With LDA, we obtain for a nanosheet of Ge2SSe (Pmc21) (3 ML) (remark: doubtful) an electron affinity of 3.78 eV.

With PBEsol, we obtain for the (100) surface plane of ditantalum silicide (Ta2Si) (I4/mcm) (film thickness 9.2 Å) an E_vac − E_F of 3.87 eV.

Calculations on a (11-20)-oriented AlCoO3 surface (R-3) (film thickness 4.8 Å) with PET-MAD-S 1.6 (machine-learned potential) yield a surface formation energy of 2.24 J m-2.

With r2SCAN, we obtain for a neutral O interstitial in Ga3Al2PAs4 (Cm) (30-atom cell) a maximum host-atom displacement of 0.487 Å.

With PBE, we obtain for a (100)-oriented MnTiBa2Sb4 surface (I-4m2) (film thickness 4.4 Å) (remark: doubtful) a magnetic moment of 0.61 μB/atom.

With PBE, we obtain for VTa2N3 (P-62m) a DOS within ~0.2 eV of E_F of 0.200 states/eV per atom.

Calculations on the (10-10) surface of TaNb2C3 (P-3m1) (5.4 Å film) with PBEsol yield a mean nearest-neighbour distance of 2.046 Å, a separation of the film's two opposite outermost atomic planes of 4.276 Å and a minimum interatomic distance of 2.022 Å.

With PBEsol, we obtain for BiCu4Sb3S8 (Pm) an effective mass of electrons of 0.57 m₀.